Simulation summary

r2SCAN meta-GGA run on Tc2TiSi [No. 225], (111) surface plane finished: specific surface energy = 2.57 J/m^2
r2SCAN meta-GGA run on Pt5Sb3 [Pbam], (010) surface (remark: perhaps lowered by a distortion) finished: specific surface energy = 0.49 J/m^2
r2SCAN+rVV10 run on Li2HoYTe4 [P3m1], (0001) surface (remark: may be polar) finished: specific surface energy = 0.44 J/m^2
r2SCAN meta-GGA run on ThCuCsSe3 [No. 63], (011) surface plane finished: specific surface energy = 0.42 J/m^2
r2SCAN meta-GGA run on AlInS3 [No. 169], (10-11) surface plane finished: specific surface energy = 0.49 J/m^2
r2SCAN+rVV10 run on SnSe2 [No. 10], (100) surface plane finished: specific surface energy = 0.24 J/m^2
r2SCAN meta-GGA run on Ac2MoO6 [I41/acd], (112) surface finished: specific surface energy = 0.69 J/m^2
r2SCAN meta-GGA run on Ga4RhSr [No. 51], (101) surface plane finished: specific surface energy = 1.06 J/m^2